Calculated properties

Compound & Space group & Case & Functional & Remark & Result \\
\hline
amorphous oxide with a metal composition of In:Ga:Zn = 2:2:1 & - & Ga atom (bonded to 4 O; 2.78 Å from the defect) at interstitial H (charge -1; as H on metal; nearest metals In at 1.8 Å, In at 2.0 Å, Ga at 2.8 Å, In at 3.1 Å and Zn at 3.2 Å) & r²SCAN & such values missed their lab check; a learned potential made the glass; usually not the lowest form at this charge; the sign means little, as η is near 1 & ⁷¹Ga NMR quadrupolar coupling parameter C_Q 8.6 MHz; η$_Q$ 0.98 \\
niobium carbide & Fm-3m, #225 & vacancy-mediated migration of Ru, on C's site, paired with a vacancy of C & r²SCAN & - & net Bader charge of the Ru atom in the transition state -0.95 e; μ(Ru) at the transition state 0.0 μB; relaxation volume at the saddle point 16.8 Å³; closest Ru-C contact in the saddle-point configuration 2.05 Å; closest Ru-Nb contact in the saddle-point configuration 2.40 Å \\
polar orthorhombic (Pca21) ZrO$_2$ with Be on 6.25% of the cation sites and compensating vacancies on 3.12% of the O sites & - & stress-free, one quasi-random Zr30Be2O62 cell, single domain, axis 1 the long one and 3 along the polarization as counted from fluorite & LDA & not checked against measurements & piezoelectric charge coefficient (d33) -2.1 pm/V; piezoelectric charge coefficient (d31) -0.3 pm/V; piezoelectric charge coefficient (d32) -2.5 pm/V; piezoelectric charge coefficient (d15) -1.1 pm/V; piezoelectric charge coefficient (d24) 8.9 pm/V; d33,f (clamped film, along c) -3.04 pm/V \\
the gas-phase dissociation n-C5H12 → nPr + C2H5 & - & parent molecule: pentane & ωB97M-V//ωB97X-D3(BJ) & not checked against measurements & energy required to break the bond at T = 0 K 3.71 eV \\